DFT results

According to r²SCAN, Zr diffusion along the Σ5 (210)[001] symmetric tilt grain boundary in fcc Rh (remark: this method missed its lab check) has an Em of the Zr–vacancy complex on Rh sites, ∥ [001] of 2.11 eV, an Em of the Zr–vacancy complex on Rh sites, ∥ [12̄0] of 2.41 eV, a diffusion barrier of the Zr interstitial or interstitialcy along [001] of 1.76 eV and a diffusion barrier of the Zr interstitial or interstitialcy along [12̄0] of 2.16 eV.